First-principles data

PBEsol gives mercury on the indium site (HgIn) in Cu2InGaO4 [P-3m1, trigonal] (1/4 substitution) a net spin magnetic moment per cell of 0.988 Bohr magnetons and a largest atomic spin magnetic moment of 0.081 Bohr magnetons.
HSE06@PBE predicts that a sheet of ZrPtS2Se2 [Pm] (2 layers) (remark: doubtful) has an E_vac − E_CBM of 5.27 eV.
rev-vdW-DF2 predicts that an atomically thin sheet of PbBrI [R3m, rhombohedral] (3 monolayers) has a mean nearest-neighbour (NN) spacing of 3.124 angstrom, a thickness between the outermost atoms of 17.01 angstrom and an average layer spacing d_avg of 6.719 angstrom.
PBEsol gives the (001) surface plane of orthorhombic calcium titanium oxide (8.0 Å thick layer) a surface energy γ of 1.11 J/m².